Y2Al3Si2 [C2/m], r2SCAN structure, axes b < c < a by r2SCAN+SOC + Boltzmann transport with a constant mean free path (remark: the same calculation in r2SCAN missed its lab check) -> orientationally averaged weak-field ordinary Hall coefficient at 295 K 4.88 ×10⁻¹⁰ m³/C
amorphous SiO2 between TiN(001) electrodes with 1.7 more O per nm², Si atom (bonded to 1 H at 1.58 Å, 4 O at 1.71 to 1.89 Å and 1 N at 1.94 Å; bonded to the added H; 2.1 Å into the amorphous SiO2 from the electrode's outer plane) at interstitial H (2.0 Å into the amorphous SiO2 from the electrode's outer plane) in a stack by LAK ΔSCF on r2SCAN geometries (remark: atoms' shifts narrowly missed their lab check; one small model of the interface; the frozen core made Si's shifts 12% too large in test molecules) -> Si 2p CLS vs. the same atom with the defect absent -0.25 eV